- a free-standing (111) film of 5 cation layers cut from polar orthorhombic (Pca21) HfO2, polar axis c, with 4 H2O taken up on each face and 1 × (H⁺ taken off on the positive face and H⁺ added on the negative face) per 45 Å² cell: r2SCAN+rVV10 (remark: not checked against measurements) mean Bader charge of the cations in cation layer 1 from the face the polarization points toward 2.66 e, mean Bader charge of the cations in cation layer 2 from the face the polarization points toward 2.66 e, mean Bader charge of the cations in cation layer 3 from the face the polarization points toward 2.66 e, mean Bader charge of the cations in cation layer 4 from the face the polarization points toward 2.66 e, mean Bader charge of the cations in cation layer 5 from the face the polarization points toward 2.66 e
- SiCl2CH3* dissociation to SiClCH3* + Cl* on Si-terminated IrSi(011) (cell axes ordered b < a < c): rev-vdW-DF2 (remark: this method missed its lab check) forward barrier Ea,fwd, referenced to the adsorbed reactant 0.02 eV
- Si(100)-(2×1), with one H on each dimer atom, reaction Si-H* + Si2Cl6 → Si-Cl* + SiH(SiCl3)Cl2 (ligand's swap with surface hydrogen; SiCl3 = trichlorosilyl), 1.18 nm² cell: transition-state theory on HSE06-D3(BJ)//r2SCAN+rVV10 (remark: not checked against measurements) decadic logarithm of the rate of passage over the barrier (s⁻¹ per empty site) starting from gas at 1 Torr and 100 °C -11.5, decadic logarithm of the rate of passage over the barrier (s⁻¹ per empty site) starting from gas at 1 Torr and 200 °C -9.0, decadic logarithm of the rate of passage over the barrier (s⁻¹ per empty site) starting from gas at 1 Torr and 300 °C -7.3, decadic logarithm of the rate of passage over the barrier (s⁻¹ per empty site) starting from gas at 1 Torr and 400 °C -6.1, base-10 log of the elementary-step rate constant, in s⁻¹, from the adsorbed initial state at 100 °C -7.7, base-10 log of the elementary-step rate constant, in s⁻¹, from the adsorbed initial state at 200 °C -3.3
- 4H-SiC (P63mc), Cr on Si's site, on the quasi-cubic site of Si, net spin 2 μB at charge 0 and 3 μB at charge -1: HSE06 (0/−) acceptor level above the valence band 2.35 eV, (0/−) acceptor level below the conduction band 0.79 eV; vs observed: SiC (4H, P63mc): defect level below the conduction band 0.74 eV (for Cr, acceptor, Cr3 centre, DLTS and radiotracer), defect level below the conduction band 0.74 eV (for Cr, acceptor)